Simulation summary

* GeLa5Rh2 [Fmmm], neutral La on the Rh site (La_Rh), 32 atoms per supercell: PBEsol D(E) averaged from about 0.4 eV below to about 0.4 eV above E_F 0.989 states/eV per atom